DFT results

rhombohedral Mn₁₂LaB₆ in R3̄m; PBE; net spin moment 0.65 μB/atom
tetragonal RuTiSr₂O₆ in P4/mbm; PBE; net spin moment 0.17 μB/atom
tetragonal ZnMnNa₂Sb₂ in P4̄m2, +3% isotropic strain within the (001) plane; PBE; net spin moment 0.00 μB/atom
monoclinic Ni₃Pd₄Co₃ in Cm, -2.4% [100] uniaxial strain; LDA; net spin moment 0.87 μB/atom
rhombohedral AuNi in R3̄m, -2% isotropic strain within the (0001) plane; PBE; net spin moment 0.19 μB/atom
orthorhombic V₃HfN₄ in Cmmm, lattice parameters set to HfTi₃N₄ values; PBEsol (remark: doubtful); net spin moment 0.18 μB/atom
cubic Fe in Im3̄m, relaxed from bcc; PBEsol; net spin moment 2.20 μB/atom [experiment: saturation moment per atom 2.221 μB (extrapolated to 0 K)]
tetragonal Mn₂BaAs₂ in I4/mmm, +0.5% isotropic strain within the (001) plane; LDA; net spin moment 0.00 μB/atom
Eu2ZnO3 in C2/c; PBE+U; net spin moment 2.33 μB/atom
monoclinic Ni₂PdPt in C2/m, -1% [100] uniaxial strain; PBEsol; net spin moment 0.51 μB/atom
monoclinic VWO₄ in P2₁/c, antiferromagnetic order between adjacent (001) planes; PBE; net spin moment 0.00 μB/atom
monoclinic Al₈MoCr in C2/m; RPBE; net spin moment 0.08 μB/atom
orthorhombic MnO₂ in Pnnm, +2% [001] uniaxial strain; PBEsol; net spin moment 0.00 μB/atom
tetragonal Ru₂PbBaO₆ in I4̄2m; LAK; net spin moment 0.40 μB/atom
hexagonal Mn₅Cr₃Zr₄ in P6₃/mmc; PBE; net spin moment 0.28 μB/atom
CaTiCd4Sb4 in P2/m; PBE; net spin moment 0.18 μB/atom
rhombohedral Ni₂PtFe in R3̄m; r2SCAN+rVV10; net spin moment 1.16 μB/atom
CrS2 in P-3m1, +1.2% uniaxial strain along [1-100]; rev-vdW-DF2; net spin moment 0.69 μB/atom
MoVS4 in P-3m1, -1% uniaxial strain along [1-100]; PBE+D3(BJ); net spin moment 0.13 μB/atom
orthorhombic Fe₅Pt in Cmmm; PBEsol; net spin moment 2.33 μB/atom
trigonal Co₇GeSi in P3m1; SCAN; net spin moment 1.19 μB/atom
hexagonal Co₁₆Y₄B₃C in P6̄m2; PBE; net spin moment 0.59 μB/atom
hexagonal VWS₄ in P6̄m2, +1% isotropic strain within the (0001) plane; HSE06; net spin moment 0.17 μB/atom
CsCl-type CoSi in Pm-3m, on the lattice of CoAl; PBEsol; net spin moment 0.30 μB/atom
Ni2N2O7 in C2/m; PBE+U; net spin moment 0.00 μB/atom
orthorhombic Al₃NiPtCo in Amm2; PBEsol; net spin moment 0.11 μB/atom
Nb3VSe4Te4 in P3m1, +1% biaxial strain in the (10-10) plane; PBE; net spin moment 0.07 μB/atom
hexagonal Co₂Fe in P6̄m2, +2.4% isotropic strain within the (0001) plane; r2SCAN; net spin moment 2.01 μB/atom
cubic CrH₂ in Fm3̄m; r2SCAN (remark: not the ground state); net spin moment 1.00 μB/atom
AgFeO2 in R-3m, +1.5% uniaxial strain along [1-100]; PBEsol; net spin moment 0.26 μB/atom
cubic SnFeRu₂ in Fm3̄m; BLYP; net spin moment 1.05 μB/atom [experiment: saturation moment per atom 0.825 μB (Heusler, 77 K, in a field of 7 kOe)]
BaCoPO5 in C2; r2SCAN; net spin moment 0.17 μB/atom